Within r2SCAN, CrPd12Bi3 [P4/mmm, tetragonal] is found to have an average Bader volume of Cr of 11.3 Å³, an average Bader volume of Pd of 16.6 Å³ and an average Bader volume of Bi of 18.6 Å³. Within r2SCAN, La8IrPd2 [C2/m, monoclinic] (remark: metallic, and in good metals electrons carry most of the heat) is found to have a Pugh's ratio B/G of 1.93, a longitudinal sound velocity v_L of 2.72 km/s, a v_t of 1.50 km/s, a mean sound velocity v_m of 1.67 km/s, a Debye characteristic temperature of 156 K and a minimum lattice thermal conductivity of 0.31 W/m-K.